DFT results

AM05 predicts that magnesium metavanadate in C2/m has a lowest optical phonon at the zone centre (negative if imaginary) of 112.4 cm⁻¹.